GGA-PBEsol gives diffusion of the pair of substitutional Pt and a vacancy on Ni sites along the Σ5 (310)[001] symmetric tilt grain boundary in CsCl-type NiAl (remark: not checked against measurements) a defect segregation energy with respect to bulk NiAl (negative = bound) of -0.53 eV.
RPBE gives diffusion of the interstitial H along the coincidence interface of NiAl(110) with Si-terminated 3C-SiC(111) (periodic interface cell with 10:14 surface cells, 10.9° between the lattices, SiC strain 1.4% × -0.6%) (remark: the same calculation in r2SCAN missed its lab check; an idealized interface) a defect segregation energy with respect to bulk NiAl (negative = bound) of -0.57 eV.